Calculated properties

We ran DFT (r2SCAN) on a Ga atom (bonded to 4 O; 2.51 Å from the defect) at interstitial H (charge -1; as a hydroxyl; nearest metals Ga at 2.3 Å, Ga at 2.5 Å, In at 2.6 Å, In at 3.1 Å and In at 3.2 Å) in amorphous indium gallium zinc oxide with an atomic ratio of In:Ga:Zn = 3:2:1 (remark: not checked against measurements; a learned potential made the glass; metals trap two of the electrons, and in HSE06 such forms are almost never as stable as charge +1; includes a lasting rearrangement of the glass; without the cell's charged background, about 0.2 eV higher per unit of positive charge; with the core hole its sign may differ) and found that its initial-state Ga 1s binding-energy shift (relative to its element's mean in the defect-free film) is 0.00 eV and its initial-state Ga 1s binding-energy shift (relative to the same atom without the defect) is -0.21 eV. We ran HISS on C on O's site with added H near the interface of amorphous HfO2 on amorphous InGaZnO4 (3.1 Å into the amorphous InGaZnO4 from interface 1) (remark: one site in one model; one charge is only metastable; the passivant doesn't stay bonded at the defect; includes a wider rearrangement of the stack; an unsure charge correction; its depth differs with its charge; the same calculation in HSE06 missed its lab check) and found that its transition level above valence band of amorphous InGaZnO4 (+7/+6) is 7.08 eV. When the reaction H2O(g) → O(surface) + H2(g) on O-adsorbed Nb(110) (θ = 6.5 O/nm², initially adsorbate-free surface) (0.92 nm² surface cell) is calculated with r2SCAN+rVV10 (remark: this method missed its lab check), the mean reaction energy (from zero up to this coverage) is -2.70 eV. When a t-ZrO$_{2}$ (001) slab in vacuum (P42/nmc, 6 cation layers) (hkl in the 3.6 × 3.6 × 5.2 Å cell setting, 4 H$_{2}$O/26 Å² adsorbed on each face) is calculated with HSE06 on r2SCAN+rVV10 geometries (remark: not checked against measurements; the bare film is only metastable; it may have no barrier to the lower form; some molecules are loosely bound and turn easily; sensitive to the arrangement of H; only metastable), the change in ionisation energy from the bare film (from the bulk band edge, mean of both faces) is -0.60 eV. We ran r2SCAN ΔSCF on r2SCAN+rVV10 geometries on a Xe atom (no bond to the surface) of reacted XeF2 (split into Xe (with no bond to the surface) and 2 × F (on Hf)) on hydroxylated monoclinic HfO$_{2}$ (001) facet with 7.6 μ-OH groups per nm² (adsorbate coverage of 0.95 per nm²) (remark: its lab check passed, but had no case like this; other products may be lower) and found that its core-level Xe 3d5/2 binding energy (from the vacuum level of the adsorbate-free surface, calibrated to one measured line) is 675.33 eV. We ran rev-vdW-DF2 on CH$_{3}$O* on Co/Si-terminated CoSi$_{2}$(110) (surface cell area 1.21 nm²) (remark: not checked against measurements; the surface itself rearranges; at best metastable in rev-vdW-DF2; may be far too high, as forms that rebuild the surface were set aside) and found that its mean formation energy per adsorbate (13.2 per nm², against CH4(g), H2O(g) and H2(g)) is 0.91 eV. We ran r2SCAN ΔSCF on r2SCAN+rVV10 geometries on a C atom (in a molecule with no bond to the surface; bonded to 2 O and C) of intact adsorbed tBuCOOH on (101) face of alpha-cristobalite SiO$_{2}$ with 2.4 O-bound trimethylsilyl groups and 2.4 OH groups per square nanometre (adsorbate coverage of 0.61 per nm²) (remark: not checked against measurements; one of several forms of this termination; at best metastable, as a reacted form is lower) and found that its core-level C 1s binding-energy shift (relative to C bonded to 2 O and C in gaseous tBuCOOH) is -0.87 eV, its initial-state part of the C 1s shift (relative to C bonded to 2 O and C in gaseous tBuCOOH) is 0.10 eV and its final-state (screening) part of the C 1s shift (relative to C bonded to 2 O and C in gaseous tBuCOOH) is -0.97 eV. We ran hybrid DFT (HSE06) on the $\mathrm{Si_{N}}$–$\mathrm{B_{Si}}$ complex in beta-trisilicon tetranitride (3-fold Si-coordinated N site, mean distance 1.73 Å, total magnetic moment 1 μB for q = +1 and 0 μB for q = 0) (remark: the same atoms are lower as another defect) and found that its mass-weighted displacement ΔQ between the charge states (+1/0) is 1.08 amu^½ Å and its largest displacement of an atom between the charge states (+1/0) is 0.18 Å. We ran DFT-PBEsol on Ge migration along the N-terminated Cu(111)/TiN(111) coincidence interface (lattices matched 4:3 by surface cells, in-plane rotation 30°, TiN lattice strained to fit by -2.4% and -2.4%) (remark: the same calculation in r2SCAN missed its lab check; an idealized interface) and found that its migration barrier of the pair of substitutional Ge and a vacancy on Cu sites (along [-101]) is 1.05 eV and its migration barrier of the pair of substitutional Ge and a vacancy on Cu sites (along [1-21]) is 1.05 eV. When the etch step (*Si)SiF3 + HF(g) + HF(g) → *SiH + HF(g) + SiF4(g) (HF breaking the last Si-Si back bond, with a second HF as the proton's relay; once the site has reacted with 2 HF) on Si(100)-(2×1) passivated with one H per dimer atom (two per dimer) (1.18 nm² surface cell) is calculated with RPBE//r2SCAN+rVV10 (remark: r2SCAN+rVV10 missed its lab check on barriers; the relay never takes the proton), the reverse barrier (from the adsorbed products) is 3.32 eV. When the etch step CF4(g) → CF3 (on 2 Ru) + F (on 1 Al and 1 Ru) (CF4 breaking its C-F bond) on clean RuAl(110) surface (1.00 nm² surface cell) is calculated with transition-state theory on r2SCAN+rVV10 (remark: not checked against measurements; r2SCAN+rVV10's magnetism here may be an artefact), the log10 of the rate of crossing the barrier in s⁻¹ (from the gas at 1 Torr, per free site, 25 °C) is -18.7, the log10 of the rate of crossing the barrier in s⁻¹ (from the gas at 1 Torr, per free site, 250 °C) is -9.0, the log10 of the rate of crossing the barrier in s⁻¹ (from the gas at 1 Torr, per free site, 600 °C) is -3.5, the log10 of the rate constant of crossing the barrier in s⁻¹ (from the adsorbed state, 25 °C) is -12.2 and the log10 of the rate constant of crossing the barrier in s⁻¹ (from the adsorbed state, 250 °C) is -1.2. We ran DFT (r2SCAN) on the $\mathrm{O_{i}}$–$\mathrm{C_{i}}$ complex in 4H-carborundum (4H polytype, charge -1, Cs symmetry, atom: the defect's C, with 1 C, 1 O and 2 Si as neighbours) and found that its on-site force constant (stiffest axis, with all other atoms held) is 44.4 eV/Å², its on-site force constant (middle axis, with all other atoms held) is 32.6 eV/Å² and its on-site force constant (softest axis, with all other atoms held) is 29.4 eV/Å². When an O atom (neighbours Ga at 1.82 Å (which has 4 O), Ga at 1.88 Å (4 O), Zn at 1.99 Å (4 O)) in amorphous Ga-Zn oxide (Ga:Zn = 5:1) (defect-free, quenched sample 3) is calculated with HSE06 ΔSCF on r2SCAN geometries (remark: not checked against measurements; a learned potential made the glass), the core-level O 1s binding-energy shift (relative to its element's mean in the defect-free film) is 0.50 eV. We ran RPBE//r2SCAN+rVV10 on the reaction O-H* + O-Hf(C5H5)(NMe2)2* → (O)2Hf(C5H5)(NMe2)* + HNMe2 (later ligand exchange; following O-H* + HfCp(NMe2)3 → O-Hf(C5H5)(NMe2)2* + HNMe2; the grafted Hf is bonded to one O of the surface) on amorphous Ta2O5 with 4.7 OH per nm² (1.27 nm² cell) (remark: r2SCAN+rVV10 missed its lab check on barriers; a lower path may exist; one patch of a glass that a learned potential made; the starting surface has a lower form) and found that its activation barrier is 0.04 eV, its reverse barrier (from the adsorbed products) is 0.98 eV and its overall barrier (largest rise from any state to a later one, desorption included) is 0.08 eV. We ran r2SCAN ΔSCF on r2SCAN+rVV10 geometries on a surface Pt atom (bonded to 9 Pt, and to O of the adsorbate; level with the adsorbate-free surface's top heavy atom; one of 2 alike) beside intact adsorbed OH on uncovered (111) face of platinum (adsorbate coverage of 0.94 per nm²) and found that its core-level Pt 4f7/2 binding energy (from the Fermi level, calibrated to one measured line) is 71.13 eV, its core-level Pt 4f7/2 binding-energy shift (relative to the substrate's own line) is 0.07 eV, its initial-state part of the Pt 4f7/2 shift (relative to the substrate's own line) is -0.01 eV and its final-state (screening) part of the Pt 4f7/2 shift (relative to the substrate's own line) is 0.08 eV. We ran DFT (r2SCAN) on a single Cl atom in the aluminum vacancy (V_Al), shifted away from the vacancy centre, in tetragonal CuAl2 (space group I4/mcm) (θ-phase supercell with 96 lattice sites) (remark: not checked against measurements; the lone Cl has another site of nearly the same energy) and found that its site preference energy (by which it's more stable than Cl off-centre on a vacant Cu site, in the Al-rich limit) is 1.08 eV and its site preference energy (by which it's more stable than interstitial Cl, in the Al-rich limit) is 0.20 eV. When the reaction Si-O + CH3OH → Si-OCH3 + H-O of one molecule with one Si-O bond in a-Si$_{2}$N$_{2}$O (product structure for one 1.61 Å bond taken as typical, between an attacked Si with 3 O and 1 N nearest neighbours and a leaving O with 2 Si at 114° to the bond) is calculated with r2SCAN+rVV10 (remark: a learned potential made the glass; the attacked bond doesn't fully break), the Bader charge of the attacked Si is 3.21 e, the Bader charge of the leaving O is -1.57 e, the Bader charge of the molecule's O is -1.39 e and the Bader charge of the transferred H is 0.69 e. When the gas-phase dissociation NbCl5(py)⁻ → NbCl4(py)⁻ + Cl (py: pyridine) is calculated with ωB97M-V//ωB97X-D3(BJ) (remark: not checked against measurements), the dissociation energy at 0 K is 3.55 eV. We ran HSE06 ΔSCF on an O atom (bonded to 1 Si at 1.63 Å, 1 Zr at 2.15 Å and 1 Hf at 2.24 Å; 2.8 Å from the defect's centre; at the interface) at an O vacancy (charge -2; 0.4 Å into the orthorhombic Hf0.5Zr0.5O2 from the interface) in a stack of orthorhombic Hf$_{0.5}$Zr$_{0.5}$O$_{2}$(100)/amorphous SiO$_{2}$ stack (remark: atoms' shifts narrowly missed their lab check; one small model of the interface; the alloy is an ordered stand-in) and found that its core-level O 1s binding-energy shift (relative to the mean line inside the orthorhombic Hf0.5Zr0.5O2 without the defect) is -0.19 eV. When the $\mathrm{Si_{B}}$–$\mathrm{Be_{B}}$ complex in c-boron nitride (charge 0, atom: N with 2 B at 1.53 Å, 1 Si at 1.65 Å and 1 Be at 1.66 Å, 1.7 Å from the defect) is calculated with DFT (r2SCAN), the Bader charge of N (ground state) is -2.29 e and the change in the Bader charge of N (from the perfect crystal) is -0.10 e. We ran PBE0-D3(BJ)/SMD//B3LYP-D4 with no outer waters on the aqueous conversion of [Co(HSO4)(H2O)5]²⁺ (octahedral, singlet, ligand bound by 1 sulfuryl O, protonated at sulfuryl O) to [Co(HSO4)(H2O)5]²⁺ (octahedral, quintet, ligand bound by 1 sulfuryl O, protonated at sulfuryl O) (ligand, in any protonation state: sulfate) (remark: not checked against measurements) and found that its standard Gibbs energy change at 25 °C is 7.6 kJ/mol. When Hf on Ga's site next to interstitial O in beta-Ga2O3 (space group C2/m) (charge -1, on the Ga site with 6 O at 1.94 to 2.07 Å, atom: O with 2 Ga at 1.91 to 1.92 Å, 1 Hf at 2.04 Å and 4 O at 2.28 to 2.47 Å, part of the defect) is calculated with r2SCAN ΔSCF (remark: such values missed their lab check), the core-level O 1s binding-energy shift (relative to the mean over O's sites in the perfect crystal) is -2.22 eV, the initial-state part of the O 1s shift (relative to the mean over O's sites in the perfect crystal) is -2.14 eV and the final-state (screening) part of the O 1s shift (relative to the mean over O's sites in the perfect crystal) is -0.08 eV. We ran PBEsol on HSE06 geometries on the $\mathrm{Mg_{Al}}$–$\mathrm{Ga_{Al}}$ complex in theta-aluminium oxide (space group C2/m) (charge 0, spin 1/2, on the Al site with 4 O at a mean 1.77 Å and the Al site with 6 O at a mean 1.93 Å, about C1 symmetry, nucleus: Al with 4 O at 1.73 to 1.82 Å, 1.82 Å from the atom with the most spin) (remark: HSE06, which gave the structure, may spread the hole too far; the isotropic part lacks core polarization) and found that its isotropic ²⁷Al hyperfine coupling a is -13.9 MHz and its axial ²⁷Al hyperfine coupling b (A∥ = a + 2b) is 0.58 MHz. When F-43m InP containing 6.1×10²⁰ cm⁻³ of B_In defects (3.12% of In sites) (periodically repeated neutral impurity, at the pure host's r2SCAN+rVV10 lattice constants, SOC not included) is calculated with TASK on r2SCAN geometries (remark: not checked against measurements), the band velocity relative to the undoped band's (corrected for the array's band folding, conduction band, at the level that one electron per dopant would reach) is 0.86, the spectral weight kept by the unfolded band (conduction band, at the level that one electron per dopant would reach) is 87 %, the share of the band on B (conduction band, at the level that one electron per dopant would reach) is 2.9 % and the share of the band on the replaced atom before doping (conduction band, at the level that one electron per dopant would reach) is 1.7 %.